When a free-standing (100) film of 6 cation layers cut from polar orthorhombic (Pca21) Hf0.5Zr0.5O2 (polar axis c, Hf and Zr in alternate planes, with 2 H2O taken up on each face per 26 Å² cell) is calculated with r2SCAN+rVV10 (remark: not checked against measurements; sensitive to the arrangement of H), the vacuum level at the polarization's positive face minus that at its negative face is -0.36 eV. When a free-standing ZrO$_{2}$ slab (parent phase: polar orthorhombic Pca21, orientation: (111), cation layers: 2) (polar axis c, with 4 × (O replaced by 2 F) on each face per 46 Å² cell, faces named by its polarization as cut) is calculated with LDA on r2SCAN+rVV10 geometries (remark: not checked against measurements; the film left that phase as it relaxed, and what it became depends on the search; the phase may yet survive in DFT), the vacuum level at the polarization's positive face minus that at its negative face is -0.11 eV.